Simulation summary

[DFT-PBE] FeCo7 in P4/mmm: mean density of states in a window of roughly ±0.2 eV centred on E_F = 1.068 states/eV per atom, spin polarization near the Fermi level = -69.51 %, maximum site-projected spin moment = 2.565 μ_B
[PW91] TiVZn6 in P4/mmm, +1.5% uniaxial strain along [110]: mean density of states in a window of roughly ±0.2 eV centred on E_F = 0.668 states/eV per atom
[DFT-PBE] Ta6PtAl in Pm-3: mean density of states in a window of roughly ±0.2 eV centred on E_F = 1.151 states/eV per atom
[DFT-PBEsol] CoNi2Cu2 in R3m, -1.5% biaxial strain in the (0001) plane: mean density of states in a window of roughly ±0.2 eV centred on E_F = 0.928 states/eV per atom, spin polarization near the Fermi level = -51.52 %, maximum site-projected spin moment = 1.556 μ_B, strain energy = 6.801 meV per atom, half-trace of the in-plane stress tensor (compression negative) = -7.000 GPa
[DFT-PBEsol] SiHfCN in Cm (remark: doubtful): mean density of states in a window of roughly ±0.2 eV centred on E_F = 0.119 states/eV per atom
[AM05] TaSi2CGe2 in P3m1, on the lattice of PbSi2CGe2: mean density of states in a window of roughly ±0.2 eV centred on E_F = 0.459 states/eV per atom
[DFT (LDA)] Nb2RuFe in P4/mmm: mean density of states in a window of roughly ±0.2 eV centred on E_F = 0.909 states/eV per atom, ⟨v_F⟩ = 3.228 10⁵ m/s, spin polarization near the Fermi level = 35.98 %, maximum site-projected spin moment = 1.347 μ_B
[DFT (LDA)] Ti2WMoSi4 in Pm: mean density of states in a window of roughly ±0.2 eV centred on E_F = 0.544 states/eV per atom